AlSb [F-43m], Au on Al's site
functional: HSE06
nearest-neighbour distance dNN of Au (neighbour: Sb), charge 0: 2.65 Å
distance of the Au atom from the lattice site, charge 0: 0.14 Å